DFT results

Within one-shot HSE06 on r2SCAN+rVV10 orbitals and geometries, a vacuum-separated HfO$_2$ (010) slab containing 12 cation layers and constructed from the monoclinic structure (space group P21/c) (clean surface) (remark: not checked against measurements) is found to have a surface energy (mean of both faces) of 1.5 J/m2 and an energy relative to the bulk monoclinic (P21/c) phase of 199.6 meV per cation.
Within B2GP-PLYP-D3(BJ)//ωB97X-D3(BJ), the gas-phase dissociative ionization e⁻ + Co(MeCp)(CO)2 → Co(MeCp)(CO)⁺ + CO + 2 e⁻ (remark: not checked against measurements; the double hybrid and the other functionals disagree; a ground state's spin is unsure) is found to have a thermochemical threshold energy at 0 K of 10.30 eV.
An O atom (bonded to 2 Ga and 2 Zn; 3.66 Å from the defect) at an O vacancy holding two H (charge +2; as one H on metal and a hydroxyl; the missing O was bonded to 2 In and 2 Zn; nearest metals In at 2.0 Å, In at 2.2 Å, Zn at 2.2 Å, Zn at 2.3 Å and Ga at 3.4 Å) in underdense amorphous InGaZnO$_4$ of density 5.24 g/cm³ was studied in r2SCAN meta-GGA (remark: not checked against measurements; a learned potential made the glass; without the cell's charged background, about 0.2 eV higher per unit of positive charge; with the core hole its sign may differ), where its initial-state O 1s binding-energy shift (relative to its element's mean in the defect-free film) equals 0.90 eV and its initial-state O 1s binding-energy shift (relative to the same atom without the defect) equals 0.20 eV.
An O atom (neighbours Zn at 1.95 Å (which has 4 O), Zn at 2.00 Å (4 O), In at 2.20 Å (4 O), In at 2.23 Å (6 O); 3.61 Å from the defect) at an O vacancy (charge +1; the missing O was bonded to 2 In and 2 Zn; nearest metals In at 1.8 Å, Zn at 2.0 Å, In at 2.6 Å, Zn at 3.0 Å and Zn at 3.0 Å) in amorphous indium zinc oxide with an atomic In:Zn ratio of 1:2 was studied in LAK on r2SCAN geometries (remark: not checked against measurements; a learned potential made the glass; this form is never the stable one in HSE06), where its isotropic ¹⁷O hyperfine coupling equals -38.3 MHz, its principal ¹⁷O hyperfine value (smallest in size) equals -25.3 MHz, its principal ¹⁷O hyperfine value (middle in size) equals -25.6 MHz and its principal ¹⁷O hyperfine value (largest in size) equals -63.9 MHz.
Within r2SCAN meta-GGA, an O atom (bonded to 1 In and 3 Zn; 3.09 Å from the defect) at an O vacancy holding one H (charge -1; as H on metal; the missing O was bonded to 1 In, 1 Ga and 2 Zn; nearest metals Zn at 2.0 Å, In at 2.1 Å, Zn at 2.3 Å, Ga at 2.4 Å and Zn at 2.9 Å) in amorphous mixed oxide of indium, gallium and zinc in the atomic proportions 5:1:6 (remark: such values missed their lab check; a learned potential made the glass; it may ionize in a larger cell; metals trap two of the electrons, and in HSE06 such forms are almost never as stable as charge +1) is found to have a quadrupole coupling C_Q of ¹⁷O of 3.00 MHz and a field-gradient asymmetry η of 0.38.
Within harmonic transition-state theory on rev-vdW-DF2, the reaction H2* → 2 H* on Rh(211) precovered with 15.0 H per nm² (1.07 nm² cell) (remark: this method missed its lab check on clean surfaces' barriers; a pose with a barely broken bond is lower; an adsorbed state may be short-lived; only a state on top of the layer, and a chemisorbed one may have been missed; it may split as it lands; getting through the layer probably has a higher barrier) is found to have a log10 of the forward rate constant in s⁻¹ (200 °C) of 10.9, a log10 of the forward rate constant in s⁻¹ (300 °C) of 10.7 and a log10 of the forward rate constant in s⁻¹ (400 °C) of 10.5.
interstitial H in non-crystalline In-Zn oxide of metal ratio In:Zn = 1:1 (structure 7, 162 atoms per cell) was studied in HSE06 hybrid DFT (remark: a learned potential made the glass; not checked against measurements; the RPA puts such levels lower in energy), where its transition level below conduction band (+1/-1, between each charge's most stable site, counting only the hydride at -1) equals -1.15 eV and its transition level below conduction band (+1/-1, between each charge's most stable site) equals -0.95 eV.
Tricarbonyl(trimethylenemethane)ruthenium adsorbed on a full inhibitor layer of thiophene (bound by thiophene → C4H4S*; 2.5 per nm²), less one molecule per cell, on bare (0001) face of ruthenium (A = 1.57 nm² per cell) was studied in transition-state theory on rev-vdW-DF2//r2SCAN+rVV10 (remark: not checked against measurements; it binds more strongly between the inhibitors; with estimated vibrations), where its Arrhenius activation energy of molecular desorption (250 °C) equals 0.56 eV, its log10 of the rate constant of molecular desorption in s⁻¹ (150 °C) equals 10.9, its log10 of the rate constant of molecular desorption in s⁻¹ (250 °C) equals 12.2 and its log10 of the rate constant of molecular desorption in s⁻¹ (350 °C) equals 13.0.